Calculated properties

With HSE06, we obtain for interstitial O near the interface of amorphous Al2O3 on amorphous InGa3Zn2O8 (1.9 Å into the amorphous InGa3Zn2O8 from interface 1, bonded to 2 Ga + 1 Zn at charge +1, bonded to 1 Ga + 1 In + 1 Zn at charge -2) (remark: one site in one model; the defect moves or rebonds away from this site; this method missed its lab check) a 17O isotropic hyperfine interaction at the main spin-bearing atom, charge state +1 of -48.3 MHz.